compound & symmetry & case & functional & result \\
\hline
Y$_{6}$SiTe$_{3}$S$_{2}$ & C2/m, #12 & - & HSE06 & average DOS within approximately ±0.4 eV of the Fermi level 0.316 states/eV per atom \\
Pb$_{4}$GeTe$_{5}$ & I4, #79 & (110) slab, 21.3 Å film & HSE06 & surface energy 0.2 J/m² \\